Calculated properties

LaH2Cl, neutral La vacancy in a sheet, 72 atoms per supercell
functional: HSE06
M_tot per cell: 1 μ_B
largest atomic spin magnetic moment: 0.042 μ_B

(001)-oriented Co6Cu surface (space group No. 12), 7.3-Å-thick slab
functional: PBEsol+SOC
surface energy σ: 3.0 J/m^2

Ta3NbMo4 (space group P4/mmm), Hf substituting for Nb, 1 in 4
functional: PBEsol
energy of substitution: 0.3 eV

CuCd2GaS4 (space group No. 121)
functional: PET-OMat-S (machine-learned potential)
average volume per atom: 22 Å3/atom